Computed values

vacant O site near the boundary between non-crystalline Al<sub>2</sub>O<sub>3</sub> and non-crystalline InGa<sub>3</sub>Zn<sub>2</sub>O<sub>8</sub>, site with 2 Ga and 2 Zn neighbors in amorphous InGa<sub>3</sub>Zn<sub>2</sub>O<sub>8</sub>, 5.0 Å away from interface 1 / HSE06 (remark: one site in one model; a metastable level; the glass itself may hold the carrier; includes a wider rearrangement of the stack; this method missed its lab check; includes rebonding) / vertical level above valence band of amorphous InGa3Zn2O8 (charge +1 to 0): 3.18 eV / relaxation energy after the vertical transition (charge +1 to 0): 1.12 eV / vertical level above valence band of amorphous InGa3Zn2O8 (charge 0 to +1): 0.67 eV / relaxation energy after the vertical transition (charge 0 to +1): 1.39 eV / mass-weighted displacement ΔQ between the charge states (+1/0): 6.5 amu^½ Å